Computed values

[GGA-PBEsol] CrB-type ScSi, (100)-oriented surface, 9.9 Å film: surface energy σ = 2.04 J/m^2
[r²SCAN+SOC] Rh3BSn [I4/mcm], (100) surface, 5.7 Å film: calculated energy gap = 0.00 eV
[r²SCAN] Ag3 Te1 [No. 221], (111)-oriented surface, 9.8 Å film: vacuum work function = 4.51 eV
[GGA-PBEsol] ordered Sr₂Al₂.₅Ga₀.₅ [No. 38]: electronic DOS in a window of about ±0.4 eV centered on the Fermi energy = 0.697 states/eV per atom, polycrystalline shear modulus in the Voigt-Reuss-Hill approximation = 23.07 GPa, polycrystalline Young's modulus (Hill) = 57.20 GPa, ω_max(Γ) of the simulation cell = 332.4 cm-1, Poisson's ratio from the Hill-averaged bulk and shear moduli = 0.240, polycrystalline P-wave velocity = 4.602 km/s
[PET-OMAD-S (machine-learned potential)] Ir5 Pt1 Sc6 [No. 65], (010)-oriented surface, 19.9 Å film: surface energy σ = 1.88 J/m^2
[r²SCAN] Al1 B2 Fe2 [No. 65], Mn(Fe), 1 in 10: electronic DOS in a window of about ±0.4 eV centered on the Fermi energy = 0.253 states/eV per atom, spin polarization near the Fermi level = 28.86 %, total magnetic moment per cell = 14 μ_B, largest on-site spin moment = 1.546 μ_B
[HSE] Al3 Ta2 Zn3 [No. 47], Ag(Zn) (next to 4 Al, 4 Ta and 4 Zn), 1 in 12: ΔE_sub = 0.24 eV
[GGA-PBEsol] Al2 Pd1 Sc4 Zn1 [No. 166], Sc(Zn)⁰, 32-atom cell: electronic DOS in a window of about ±0.4 eV centered on the Fermi energy = 0.858 states/eV per atom